{"formula": "Fr₄PtS", "sg": "P4/mmm", "xc": "r2SCAN shifted to the HSE06 gap with spin–orbit coupling", "refractive index at long wavelengths": 2.20, "electronic permittivity": 4.84, "refractive index at 589 nm": 2.45, "birefringence at long wavelengths": 0.019, "birefringence at 589 nm": 0.024, "onset of direct absorption at 1 per μm [eV]": 1.67}
{"formula": "Y₂ZnO₄", "sg": "Fd-3m", "xc": "r2SCAN shifted to the HSE06 gap", "refractive index at long wavelengths": 1.90, "electronic permittivity": 3.62, "refractive index at 589 nm": 1.94, "Abbe number": 36, "onset of direct absorption at 1 per μm [eV]": 4.28, "calculated onset above band gap [eV]": 0.03}
{"formula": "PtF₄", "sg": "Fdd2", "xc": "r2SCAN shifted to the HSE06 gap", "refractive index at long wavelengths": 1.90, "electronic permittivity": 3.59, "refractive index at 589 nm": 1.97, "birefringence at long wavelengths": 0.092, "birefringence at 589 nm": 0.121, "Abbe number": 15}
{"formula": "RbKNiH₆", "sg": "P3m1", "xc": "r2SCAN+rVV10 shifted to the HSE06 gap", "refractive index at long wavelengths": 1.80, "electronic permittivity": 3.22, "refractive index at 589 nm": 1.85, "birefringence at long wavelengths": 0.038, "birefringence at 589 nm": 0.048, "Abbe number": 18}